When tetragonal ordered Ba₀.₅Ca₀.₅MoO₄ [I-4] is calculated with DFT-HSE06, the calculated E_g is 5.09 eV.
We ran r2SCAN+rVV10 on orthorhombic Nb₅Cr [Cmmm] and found that its calculated E_g is 0.00 eV.
When LiZn3 [P63/mmc] is calculated with DFT (LDA), the calculated E_g is 0.00 eV.
We ran DFT-HSE06 on triclinic ordered Al₀.₂₅In₀.₇₅P₀.₅As₀.₂₅Sb₀.₂₅ [P1] (uniaxial strain ∥ [010]: +2%, transverse dimensions constant) and found that its calculated E_g is 1.06 eV.
We ran PBEsol+SOC on cubic ScNbRu₄ [F-43m] and found that its calculated E_g is 0.00 eV.
We ran optB88-vdW on orthorhombic Sc₃Bi₂Se [Immm] and found that its calculated E_g is 0.00 eV.
When rhombohedral MgSnTe₂ [R-3m] (at a pressure of 0.5 GPa) is calculated with HSE12s, the calculated E_g is 0.00 eV.
When orthorhombic Ti₂PtAl₅ [Cmmm] is calculated with MS2, the calculated E_g is 0.00 eV.